DFT results

Calculations on the (10-1) surface of Li2Mg2Ag5 in P-1 with r²SCAN yield a γ_surf of 0.87 J m-2.
With r²SCAN, we obtain for FeCoAl₂ in #123 a crystallographic density Dx of 5.95 g/cm^3, a decomposition energy ΔEd (compound minus competing phases) of 44 meV atom⁻¹, a cohesive energy (E_coh) of 4.49 eV per atom and a D(EF) of 0.44 per eV per atom.